Calculations on RaAu (Cmcm) with anisotropic Eliashberg theory in r2SCAN yield a T_c (anisotropic Eliashberg, r2SCAN) of 0.0 K. Calculations on Y2Sc3Se5 (R-3m) with anisotropic Eliashberg theory in r2SCAN yield a T_c (anisotropic Eliashberg, r2SCAN) of 9.0 K. With anisotropic Eliashberg theory in r2SCAN, we obtain for Ti4N3 (P2/c) a T_c (anisotropic Eliashberg, r2SCAN) of 0.7 K. With anisotropic Eliashberg theory in r2SCAN, we obtain for Cr3BeSiB4 (Imm2) a T_c (anisotropic Eliashberg, r2SCAN) of 1.5 K.